We ran AM05 on AgNiMg2 (P4/mmm, tetragonal) and found that its density of states within about 0.2 eV of the Fermi level is 0.459 states/eV per atom and its mean Fermi velocity is 6.413 10⁵ m/s.